First-principles data

We ran rev-vdW-DF2 on CaZr(BO3)2 (R-3) and found that its mass density is 3.63 g cm⁻³ and its ΔE vs. competing phases is 11 meV atom⁻¹.